First-principles data

According to MACE-MPA-0 (machine-learned potential), a sulfur dopant on a chlorine site in CsClF₂ (R3̄m, rhombohedral) (1 in every 8 substituted) has a ΔE_sub of 0.41 eV.
At the MVS level, a neutral lanthanum vacancy defect in La₂Ni₄GeSi₃ (P4̄m2, tetragonal) (30 atoms/cell) shows an electronic density of states near the Fermi level (within about 0.4 eV) of 0.610 states/eV per atom.
At the HSE06 hybrid DFT level, a neutral Au vacancy (next to 3 Bi and 5 Sb) in In3Au4Sb3Bi2 (Cm) (36-atom cell, from the pure elements) (remark: doubtful: it includes the strain energy of another functional's geometry) shows an E_form of 0.44 eV.
According to DFT (PBEsol), a (110) slab of Mg₂Rh (roughly 11 Å in thickness, outermost Mg sites occupied by Ti) has a calculated band-gap energy of 0.00 eV.
At the DFT (PBEsol) level, a cobalt dopant on a manganese site in Heusler MnFe₂Si (1 in every 8 substituted) shows a lattice parameter a of 5.512 Å, a ⟨d⟩ from the doped site to its 8 NNs of 2.393 Å and a relative variation of the volume per atom of -0.395 %.
According to r2SCAN meta-GGA, MgMo2Si2 (P4/mbm) has an electronic density of states near the Fermi level (within about 0.2 eV) of 0.148 states/eV per atom.
According to HSE06 hybrid DFT, GaAl₃As₂Sb₂ (P3m1, trigonal) has a mean atomic volume of 26.1 Å³/atom.
According to BEEF-vdW, a sheet of VSnSSe3 (Pm) (2 layers) has a net magnetization of 0.15 μB/atom.